{"formula": "Ca2RuAgO6", "sg": "R3", "case": "K substituting for Ca (site 1 of 2), 1 in 14", "xc": "MS-B86bl", "remark": "doubtful: it includes the strain energy of another functional's geometry", "substitution energy [eV]": 4.1}
{"formula": "chalcopyrite CdSnP2", "sg": "I-42d", "case": "F substituting for P, 1 in 16", "xc": "HSE06", "substitution energy [eV]": -1.7}
{"formula": "lutetium tantalate", "sg": "P2/c", "case": "Lu-site Ir, 1 in every 4 substituted", "xc": "HSE06", "substitution energy [eV]": 8.8}
{"formula": "PtN2", "sg": "Pa-3", "case": "Ru substituting for Pt, 1 in 8", "xc": "r²SCAN", "substitution energy [eV]": 0.8}
{"formula": "Ba5CaMg4", "sg": "P4/mmm", "case": "Al substituting for Mg (site 2 of 2), 1 in 16", "xc": "PET-MAD-S 1.6 (machine-learned potential)", "substitution energy [eV]": -0.2}
{"formula": "stannite copper cadmium germanium selenide", "sg": "I-42m", "case": "Se-site P, 1 in every 16 substituted", "xc": "r²SCAN", "substitution energy [eV]": 0.9}
{"formula": "Mn₂CoGa", "sg": "F-43m", "case": "Co-site Ti, 1 in every 8 substituted", "xc": "PBEsol", "remark": "doubtful", "substitution energy [eV]": 0.9}
{"formula": "A15 V₃Ge", "case": "Ge-site Sn, 1 in every 8 substituted", "xc": "PBEsol", "substitution energy [eV]": 1.2}
{"formula": "Mg7Sc", "sg": "Fm-3m", "case": "Y substituting for Sc, 1 in 8", "xc": "PET-OMat-S (machine-learned potential)", "substitution energy [eV]": 0.1}
{"formula": "FePt2Ni", "sg": "P4/mmm", "case": "Sn substituting for Ni, 1 in 8", "xc": "PET-OMat-S (machine-learned potential)", "substitution energy [eV]": 0.0}
{"formula": "NbRuCu", "sg": "I4mm", "case": "Nb-site Ta, 1 in every 9 substituted", "xc": "PBEsol", "substitution energy [eV]": -0.2}
{"formula": "Ga₃AlAs₂Sb₂", "sg": "P1", "case": "Ga-site Ge (site 2 of 3), 1 in every 12 substituted", "xc": "PBEsol", "substitution energy [eV]": 0.9}
{"formula": "Cu₆MnO₈", "sg": "I4/mmm", "case": "Cu-site Bi, 1 in every 12 substituted", "xc": "r²SCAN", "substitution energy [eV]": 0.1}
{"formula": "K₂NaRhH₆", "sg": "P-3m1", "case": "K-site Ba, 1 in every 12 substituted", "xc": "r²SCAN", "substitution energy [eV]": -0.1}
{"formula": "TiFeIrGa", "sg": "F-43m", "case": "Ir-site Pd, 1 in every 8 substituted", "xc": "SCAN+rVV10", "remark": "doubtful: it includes the strain energy of another functional's geometry", "substitution energy [eV]": 1.1}
{"formula": "La₂Cu₂O₅", "sg": "Pbam", "case": "Cu-site Ta, 1 in every 8 substituted", "xc": "SevenNet-0 (machine-learned potential)", "substitution energy [eV]": -5.6}